Computed values

Calculations on the reaction O-H* + SiH3(NiPr2) → O-SiH2(NiPr2)* + H2 (first ligand exchange) on α-cristobalite SiO2(101) surface with 4.9 single silanol groups/nm² (A_cell = 1.63 nm²) with r2SCAN+rVV10 yield a ΔZPE (adsorbed reactants → transition state) of -0.08 eV, a zero-point vibrational energy (ZPVE) correction to the transition state energy with respect to the isolated reactants of -0.06 eV, a ΔE_ZPE for reactant adsorption before reaction of 0.01 eV and a zero-point energy correction to the reaction energy (separated reactants to separated products) of -0.18 eV.

With r2SCAN+rVV10, we obtain for the reaction Si2H6(g) + Cl* → SiH3* + SiH3Cl(g) (exchange with a surface group; the two bonds swap partners) at a surface Si atom that is rebonded to a step on Cl-passivated Si(001)-(2×1) with rebonded SB step edges (in-plane supercell area 4.73 nm²) a zero-point vibrational energy (ZPVE) correction to the barrier height, measured from the adsorbed state of -0.03 eV, a difference in zero-point energy between the transition state and the separated reactants of 0.01 eV and a ΔE_ZPE of adsorption, prior to reaction of 0.03 eV.

Calculations on the etch step (*Si)SiCl3 + Cl(g) → *Si• + SiCl4(g) (Cl• breaking the last Si-Si back bond; once the site has reacted with 2 Cl2) on Si0.5Ge0.5(100)-(2×1) with one Cl per dimer atom (1.22 nm² slab cell) with r2SCAN+rVV10 (remark: includes the strain of a crowded layer; one random arrangement of the alloy) yield a ΔZPE of activation from the adsorbed state of -0.01 eV.

With r2SCAN+rVV10, we obtain for the reaction SiH4(g) → SiH3* + H* (dissociative adsorption) at the two atoms of one dimer (bare Ge and bare Ge) on otherwise H-terminated Ge(001)-(2×1) (in-plane supercell area 2.56 nm²) a zero-point vibrational energy (ZPVE) correction to the barrier height, measured from the adsorbed state of -0.05 eV, a difference in zero-point energy between the transition state and the separated reactants of -0.01 eV, a ΔE_ZPE of adsorption, prior to reaction of 0.03 eV and a zero-point correction to ΔE_rxn, from the separated reactants to the product of 0.04 eV.